compound  system  theory  remark  Fermi-referenced Ir 4f7/2 XPS binding energy calibrated to a single measured peak [eV]  Ir 4f7/2 chemical shift referenced to the substrate's own Ir 4f7/2 line [eV]
bare (111)-oriented iridium surface  surface Ir atom (bonded to 9 Ir, and to O of the adsorbate; level with the adsorbate-free surface's top heavy atom; one of 2 alike) beside intact adsorbed CF3COOH, coverage 0.98 per nm²  RPBE ΔSCF on r²SCAN+rVV10 geometries  its lab check passed, but had no case like this  60.63  -0.17